Simulation summary

1. initially bare Cu(100), after adsorbing 7.9 Br per nm², reaction Br(g) → Br(surface), 1.01 nm² cell: r2SCAN+rVV10 (remark: this method missed its lab check) coverage-averaged reaction energy, 0 → this coverage -3.37 eV
2. chlorine-terminated (100) surface of Si0.5Ge0.5 in the 2×1 reconstruction, each dimer atom singly capped, following adsorption of 13.1 oxygen atoms per square nanometer, reaction H2O(g) → O(surface) + H2(g), 1.23 nm² cell: rev-vdW-DF2//r2SCAN+rVV10 (remark: r2SCAN+rVV10 missed its lab check on metals; a rebuilt layer, which a real surface needn't reach; one random arrangement of the alloy) coverage-averaged reaction energy, 0 → this coverage -1.29 eV
3. Si(110), with one H on each top Si atom, after replacing 9.6 H per nm² by F, reaction H(surface) + HF(g) → F(surface) + H2(g), 1.25 nm² cell: HSE06//r2SCAN+rVV10 (remark: r2SCAN+rVV10 missed its lab check on metals) coverage-averaged reaction energy, 0 → this coverage -0.74 eV, mean ΔE_rxn from 7.2 nm⁻² up to this coverage -0.66 eV
4. TiN(111), with a full layer of O in the places of the next N, after adsorbing 3.2 F per nm², reaction F(g) → F(surface), 0.93 nm² cell: RPBE//r2SCAN+rVV10 (remark: not checked against measurements; a rebuilt layer, which a real surface needn't reach) coverage-averaged reaction energy, 0 → this coverage -5.06 eV
5. clean Ag(100) surface after uptake of 3.0 Cl atoms/nm², reaction HCl(g) → Cl(surface) + 1/2 H2(g), 1.33 nm² cell: rev-vdW-DF2//r2SCAN+rVV10 (remark: r2SCAN+rVV10 missed its lab check) coverage-averaged reaction energy, 0 → this coverage -0.94 eV
6. rearranged form of bare β-Si3N4(0001), after replacing 4.0 N per nm² by 3 Cl each, reaction N(surface) + 3 HCl(g) → 3 Cl(surface) + NH3(g), 1.50 nm² cell: HSE06//r2SCAN+rVV10 (remark: not checked against measurements; a rebuilt layer, which a real surface needn't reach; its edge-sharing tetrahedra may be unusually reactive) coverage-averaged reaction energy, 0 → this coverage -3.31 eV, mean ΔE_rxn from 2.7 nm⁻² up to this coverage -0.03 eV
7. monoclinic HfO2 (-111), hydroxylated to 2.3 terminal and 2.3 bridging OH per nm², with 1.5 HCl adsorbed per nm², reaction HCl(g) → HCl(surface, split or whole), 1.31 nm² cell: (RPA+rSE)@PBEsol//r2SCAN+rVV10 (remark: not checked against measurements; rSE may overbind here) coverage-averaged reaction energy, 0 → this coverage -1.76 eV
8. hydroxylated bixbyite In2O3(111) surface bearing 3.4 bridging OH/nm², after 0.6 OH/nm² were substituted by Br, reaction OH(surface) + HBr(g) → Br(surface) + H2O(g), 1.78 nm² cell: rev-vdW-DF2//r2SCAN+rVV10 (remark: not checked against measurements) coverage-averaged reaction energy, 0 → this coverage -1.16 eV
9. hydroxylated anatase TiO2(001) surface bearing 4.7 terminal OH/nm², after 4.7 OH/nm² were substituted by Br, reaction OH(surface) + HBr(g) → Br(surface) + H2O(g), 1.28 nm² cell: rev-vdW-DF2//r2SCAN+rVV10 (remark: not checked against measurements) coverage-averaged reaction energy, 0 → this coverage -0.05 eV, mean ΔE_rxn from 3.1 nm⁻² up to this coverage -0.03 eV
10. initially bare Mo(100), after adsorbing 10.1 S per nm², reaction S(g) → S(surface), 0.79 nm² cell: rev-vdW-DF2//r2SCAN+rVV10 (remark: r2SCAN+rVV10 missed its lab check; r2SCAN+rVV10's magnetism here may be an artefact) coverage-averaged reaction energy, 0 → this coverage -6.06 eV
11. clean Ir(100) surface after uptake of 20.4 H atoms/nm², reaction H(g) → H(surface), 1.18 nm² cell: RPBE//r2SCAN+rVV10 (remark: r2SCAN+rVV10 missed its lab check) coverage-averaged reaction energy, 0 → this coverage -2.71 eV
12. initially bare Al(111), after adsorbing 10.9 Cl per nm², reaction Cl(g) → Cl(surface), 0.83 nm² cell: r2SCAN+rVV10 (remark: this method missed its lab check; a rebuilt layer, which a real surface needn't reach) coverage-averaged reaction energy, 0 → this coverage -3.65 eV